Computed values

According to PBE0-D3(BJ)/SMD//B3LYP-D4 with 12 explicit outer waters, the aqueous binding of SO3²⁻ to [Cu(H2O)6]²⁺ yielding [Cu(SO3)(H2O)3] + 3 H2O (ligand, in any protonation state: sulfite) (remark: the same calculation in ωB97M-V/SMD missed its lab check; the method's mean absolute error on like measurements is 2.2 log units) has a log10 of the binding constant at 25 °C of 9.7.

At the ωB97M-V//PBE0-D3(BJ) level, the gas-phase reaction Rh(hfac)(cod) → Rh(cod) + hfac (cod: 1,5-cyclooctadiene, hfac: hexafluoroacetylacetonato) (remark: not checked against measurements) shows a bond dissociation enthalpy at 298 K of 457.0 kJ/mol, a Gibbs energy of reaction at 298 K and 1 bar of 388 kJ/mol, a Gibbs energy of reaction at 500 K and 1 bar of 338 kJ/mol and a Gibbs energy of reaction at 700 K and 1 bar of 289 kJ/mol.

At the r2SCAN+rVV10 level, the P21/c monoclinic phase of Hf0.5Zr0.5O2 with Ga dopants at 6.25% of cation sites and charge-neutralizing O vacancies at 1.56% of sites (epitaxially strained to the (001) plane of the polar phase at 0% biaxial strain, in its own lowest-energy orientation, single Hf15Zr15Ga2O63 SQS) (remark: not checked against measurements) shows an energy relative to the polar Pca21 film of -25.2 meV per formula unit.

According to ωB97M-V//r2SCAN+rVV10, EtOH adsorbed on a free monolayer of WS2 (coverage 0.72 × 10¹⁴ cm⁻², molecular state) (remark: not checked against measurements) has an adsorption energy (negative if bound) of -0.33 eV.

At the r2SCAN+rVV10 level, the reaction HfCl4 → HfCl3* + Cl* at a full inhibitor layer of 3-hexyne (bound by hexyne → C6H9* + ½ H2; 2.8 per nm²), less one molecule per cell, on bare (100) face of TiN (in-plane cell area 1.78 nm²) (remark: its electronic state is in doubt) shows a Bader charge of the reacting Ti atom at the transition state of 1.79 e, a Bader charge of the reacting Hf atom at the transition state of 2.02 e and a Bader charge of the reacting Cl atom at the transition state of -0.71 e.

According to r2SCAN+rVV10, a shorted capacitor of polar (Pca21) Hf0.5Zr0.5O2 (001) between Ti-ended TiN(111) electrodes (8 cation planes thick, ordered alloy, rock-salt TiN strained to fit the film, abrupt single-domain model, polarization counted from cubic fluorite, with Ti in place of all the outermost cations at its top interface, polarized away from the top interface) (remark: not checked against measurements; the film became distorted at an interface) has an out-of-plane electric field in the film (negative if it opposes the polarization) of -4.6 MV/cm.

According to PBEsol, perovskite SrTiO3 with 1 Si for Ti in 4 formula units (stress-free, space group P4/m, pseudocubic axes a ≤ b ≤ c) (remark: the same calculation in PBEsol on the r2SCAN+rVV10 structure missed its lab check) has an optical permittivity along a of 5.77, an optical permittivity along b of 5.77 and an optical permittivity along c of 5.72.

According to r2SCAN+rVV10, a 3-layer MoSe2 slab with the stacking sequence AbA BcB CaC (stacking listed bottom to top, anions in uppercase, symmetric dual-gate doping, electronic temperature 300 K, fixed atomic positions) (remark: not checked against measurements) has a share of the carriers on layer 1 from the bottom with 1×10¹³ electrons per cm² of 0.40, a share of the carriers on layer 2 from the bottom with 1×10¹³ electrons per cm² of 0.41, a share of the carriers on layer 3 from the bottom with 1×10¹³ electrons per cm² of 0.18, a share of the carriers on layer 1 from the bottom with 3×10¹³ electrons per cm² of 0.40, a share of the carriers on layer 2 from the bottom with 3×10¹³ electrons per cm² of 0.35 and a share of the carriers on layer 3 from the bottom with 3×10¹³ electrons per cm² of 0.25.

According to rev-vdW-DF2, the reaction Co(CO)3(NO)(g) + 4 SiH2I2(g) → CoSi2(s) + 2 SiI4(g) + 3 CO(g) + 4 H2(g) + NO(g) (remark: this method missed its lab check, putting depositions too far uphill) has an electronic reaction energy of 2.08 eV, a reaction free energy with each gas at 1 bar (200 °C) of -0.81 eV, a reaction free energy with each gas at 1 bar (300 °C) of -1.34 eV and a reaction free energy with each gas at 1 bar (400 °C) of -1.88 eV.

At the r2SCAN + T-matrix and Boltzmann transport level, Mg on Si's site in β-Si3N4 [P63/m] (charge -2, no free-carrier scattering, averaged over directions) (remark: this method missed its lab check on dopants that give free carriers; the defect's scattering is probably a little low; this method makes the pure crystal's conductivity far too high; a defect's relative effect may be much too large) shows a threshold defect concentration (lowering the lattice thermal conductivity at 300 K by 10%) of 7.4e+18 cm⁻³ and a threshold defect concentration (lowering the lattice thermal conductivity at 300 K by 50%) of 1.2e+20 cm⁻³.

According to r2SCAN with semicore states, an O atom (bonded to 3 Ga at 1.86 to 1.91 Å) in amorphous Ga-Zn-O with Ga:Zn = 5:1 (pristine, quenched model 2) (remark: such values missed their lab check; a learned potential made the glass) has a quadrupole coupling C_Q of ¹⁷O of 5.75 MHz.

At the r2SCAN level, substitution of Si by W at the coincidence interface formed by the Si-terminated (111) surface of CoSi2 and the (0001) surface of β-Si3N4 (substituting for Si 2.3 Å from the interface plane, one solute atom per 0.49 nm², matched at 4:1 surface cells, rotated by 0°, Si3N4 strained by -1.2% and -1.2%) (remark: not checked against measurements; an idealized interface, with no sites tried inside the Si3N4) shows a segregation energy from a substitutional site in bulk CoSi2 (negative if bound) of 0.05 eV.

According to a collision-limit estimate on ωB97M-V//PBE0-D3(BJ), the gas-phase reaction ZrCp(NMe2)3 → Zr(NMe2)3 + Cp (remark: not checked against measurements) has a log10 of an upper bound on the high-pressure rate constant in s⁻¹ (200 °C) of -25.0, a log10 of an upper bound on the high-pressure rate constant in s⁻¹ (300 °C) of -17.1 and a log10 of an upper bound on the high-pressure rate constant in s⁻¹ (400 °C) of -11.6.

At the LDA level, Pca2₁ ZrO2 with 3.12% Sr on cation sites, compensated by vacancies on 1.56% of O sites ((111) film, equibiaxial strain +2%, one SQS realization, cell contents Zr31SrO63) (remark: not checked against measurements) shows a lattice constant a of 5.262 Å, a lattice constant b of 5.063 Å and a lattice constant c of 5.085 Å.

At the HSE06 level, free-standing Janus MoSSe ML (2H) containing Nb at one Mo site (remark: such sites, shapes and spins missed their lab check) shows a distance from the Nb atom to its nearest neighbour, S (charge -1) of 2.44 Å and a Bader charge of the Nb atom (charge -1) of 1.61 e.

According to r2SCAN+rVV10, acetylacetone (enol) adsorbed on fluorinated α-Al2O3(0001), with 15.3 bridging F per nm² (coverage 0.73 per nm², intact) has a shortest nonbonded distance from adsorbate O to surface Al of 3.42 Å.

According to B3LYP-D4/C-PCM, the aqueous cleavage of the Si-O bond of Si(CH3)2F-OSiH3 (a cluster model of a low-k organosilicate) by acid hydrolysis with H3O⁺ (3 further explicit waters, etchant at 1 mol/L, associative path) (remark: this method missed its lab check; probably too high, as the hydronium must stay beside the bond) has a Gibbs energy rise at 25 °C (between the two points that set ωB97M-V's barrier) of 108.6 kJ/mol.

According to rev-vdW-DF2//r2SCAN+rVV10, the removal of one surface atom as InCl3(g) on initially bare bixbyite In2O3(111), after adsorbing 3.4 HCl per nm² (1.78 nm² cell) (remark: not checked against measurements; an upper bound) has a removal energy (at the easiest site found, with any ligands taken from the surface) of 3.31 eV.

At the r2SCAN+rVV10 level, B2H6 on H-precovered Ru(0001) at one monolayer, H in fcc hollows (coverage 0.99 × 10¹⁴ cm⁻², molecular state) shows a shortest nonbonded distance from adsorbate H to surface Ru of 3.21 Å and a largest change in B-H bond length on adsorption of 0.004 Å.

At the r2SCAN+rVV10 level, a neutral Zn atom on Ga's site in (2×4) mixed-dimer phase of the bare GaP(001) surface (in-plane supercell area 2.36 nm²) shows a Bader charge of the Zn atom (in the top atomic layer) of 0.35 e, a Bader charge of the Zn atom (in the second atomic layer (a fourfold site next to one cation)) of 0.56 e, a Bader charge of the Zn atom (in the second atomic layer (a fourfold site next to two cations)) of 0.38 e, a Bader charge of the Zn atom (in the second atomic layer (a threefold site next to one cation)) of 0.51 e, a Bader charge of the Zn atom (in the fourth atomic layer) of 0.70 e and a Bader charge of the Zn atom (in the sixth atomic layer) of 0.66 e.

At the PBEsol level, cleavage fracture on a (0001) plane decorated with Ga_Co substitutional defects in Co [P6_3/mmc, No. 194] (4.78 Ga atoms/nm² (1 per 4 primitive surface cells), charge-neutral supercell, cleaved between atomic layers 1.98 Å apart) (remark: not checked against measurements) shows a change in the rigid work of separation per Ga atom (from the pure crystal's) of -0.82 eV, a peak traction (in rigid separation) of 32.6 GPa and a relative change in the peak traction (from the pure crystal's) of -10.1 %.

At the r2SCAN level, an O atom (bonded to 2 In, 1 Ga and 1 Zn; 3.43 Å from the defect) at an O vacancy holding one H (charge -1; as H on metal; the missing O was bonded to 2 In and 1 Ga; nearest metals Ga at 1.8 Å, In at 2.2 Å, In at 2.2 Å, Ga at 3.4 Å and In at 3.5 Å) in amorphous oxide with a metal composition of In:Ga:Zn = 2:3:1 (remark: such values missed their lab check; a learned potential made the glass; it may ionize in a larger cell; metals trap two of the electrons, and in HSE06 such forms are almost never as stable as charge +1; includes a lasting rearrangement of the glass) shows a quadrupole coupling C_Q of ¹⁷O of 2.63 MHz and a field-gradient asymmetry η of 0.87.

At the transition-state theory on optB88-vdW//r2SCAN+rVV10 (no better than guessing on published processes) level, the initial uptake of tricarbonyl(trimethylenemethane)ruthenium after the inhibitor iodoethane (100 Pa; a layer with a one-molecule gap in each cell wherever it stays) on Ru(0001) (bare) versus SiOCH, represented by methylated amorphous SiO2 with 2.8 Si–CH3 and 1.4 OH per nm² (partial pressure of the precursor: 10 Pa) (remark: r2SCAN+rVV10 missed its lab check on sticking probabilities; first steps on ideal surfaces, not a film's selectivity; one patch of a glass that a learned potential made; the slab may have a lower form; this approach missed its lab check on selectivity; uptake on Ru(0001) may be too high; uptake on SiOCH may be too low) shows a log10 of the uptake rate on Ru(0001) over that on SiOCH (150 °C) of 8.2.

At the BEEF-vdW on rev-vdW-DF2 geometries level, an ordered monolayer of the amine C4H11N (R-NH2 → RNH2*, R = butyl) on clean (-111) surface of monoclinic ZrO2 (4.51 molecules per square nanometre, with 2 in the computational cell) (remark: this kind of calculation missed its lab check; such changes were mostly too negative) shows a change in work function on coating (the step in the vacuum level, with no band bending) of -2.47 eV.